Calculated properties

## α-Al2O3 (space group R-3c, no. 167), La_{Al} defect, lowest-energy configuration for each charge state
DFT-HSE06 results
remark: the supercell may bias an open shell's anisotropy; not checked against measurements
lowest principal value of the elastic dipole (positive if it expands the crystal) (charge +2, Fermi level at the valence band top): 25.9 eV
middle principal value of the elastic dipole (positive if it expands the crystal) (charge +2, Fermi level at the valence band top): 31.4 eV
highest principal value of the elastic dipole (positive if it expands the crystal) (charge +2, Fermi level at the valence band top): 38.9 eV

## HfO2 (space group Pca2_1, no. 29), La_{Hf}-La_{Hf} pair, lowest-energy configuration for each charge state
DFT-r2SCAN results
remark: not checked against measurements
lowest principal value of the elastic dipole (positive if it expands the crystal) (charge 0): 30.1 eV
middle principal value of the elastic dipole (positive if it expands the crystal) (charge 0): 36.3 eV
highest principal value of the elastic dipole (positive if it expands the crystal) (charge 0): 47.1 eV

## 4H-SiC, Sc_{Si}-H_{i} pair, lowest-energy configuration for each charge state
DD-r2SCAN results
remark: not checked against measurements
lowest principal value of the elastic dipole (positive if it expands the crystal) (charge 0): 12.2 eV
middle principal value of the elastic dipole (positive if it expands the crystal) (charge 0): 17.4 eV
highest principal value of the elastic dipole (positive if it expands the crystal) (charge 0): 18.8 eV

## AlN, Be_{Al}-Zr_{Al} pair, lowest-energy configuration for each charge state
DFT-r2SCAN results
remark: not checked against measurements
lowest principal value of the elastic dipole (positive if it expands the crystal) (charge -1, Fermi level at the valence band top): -4.2 eV
middle principal value of the elastic dipole (positive if it expands the crystal) (charge -1, Fermi level at the valence band top): 11.9 eV
highest principal value of the elastic dipole (positive if it expands the crystal) (charge -1, Fermi level at the valence band top): 16.1 eV